| crystal | symmetry | method | remark | highest phonon wavenumber at q = 0 (without LO–TO splitting) [1/cm] |
|---|---|---|---|---|
| tetragonal Mg$_{3}$Ge$_{2}$ | P4$_{3}$2$_{1}$2 | MACE-MPA-0 (machine-learned potential) | doubtful: it relaxed to a cell whose proportions differ from the given one's by over 8%; without LO-TO splitting | 260 |